Simulation summary

Formula	Symmetry	Theory	Transverse speed of sound in a polycrystal [km/s]	Elastic Debye temperature [K]
monoclinic Ni<sub>6</sub>Ag<sub>2</sub>Co<sub>3</sub>CuSn<sub>4</sub>	No. 8	PET-OMat-S (machine-learned potential)	2.107	293.1
monoclinic MgAgInSe<sub>2</sub>S	No. 8	PET-OMat-S (machine-learned potential)	1.800	201.1
Mg2NiPdO6	R3	DFT (PBEsol)	3.950	611.9
Ti4Ga2Sn5Ge	Cm	MACE-MPA-0 (machine-learned potential)	2.844	352.9
orthorhombic TaMn<sub>2</sub>Cr<sub>3</sub>	No. 38	PET-OMat-S (machine-learned potential)	3.206	459.2
monoclinic Cs<sub>2</sub>K<sub>2</sub>Zn<sub>4</sub>SbP<sub>3</sub>	No. 8	PET-MAD-S 1.6 (machine-learned potential)	2.520	273.6
La3Y2ScO6	C2/m	MACE-MPA-0 (machine-learned potential)	2.962	358.6
Zr4Cu2Au2AlGa3	Cmm2	MACE-MPA-0 (machine-learned potential)	2.223	275.1